Simulation summary

With DFT (r2SCAN), we obtain for Ru at the Σ11 (113)[1-10] symmetric tilt grain boundary in fcc Cu (one solute atom per 0.85 nm²) (remark: only its sign was checked against measurements) a Rice-Wang change in the work of separation per solute atom (negative if embrittling) (solute left where the cleavage finds it) of 0.71 eV and a change in the work of separation per area (solute left where the cleavage finds it) of 0.13 J/m².